W2Mo2S3Se5 (space group Pm)
functional: PBE+D3(BJ)
hole mass (harmonic mean over directions): 0.859 m_e

barium iron tantalate (space group P4/mmm), under biaxial strain of -1.5% in the (001) plane
functional: PBE
remark: not the ground state
strain normal to the (001) plane: 1.615 %

W2Ta2CN (space group P2/m), +1.5% [100] uniaxial strain
functional: PBEsol
density of states within about 0.2 eV of the Fermi level: 0.450 states/eV per atom
energy relative to the unstrained cell: 2.452 meV/atom
uniaxial stress, positive in tension: 4.164 GPa

PbSi4C4Sn (space group Imm2)
functional: PBE+D3(BJ)
remark: doubtful: it includes the strain energy of another functional's geometry
formation energy: 0.22 eV per atom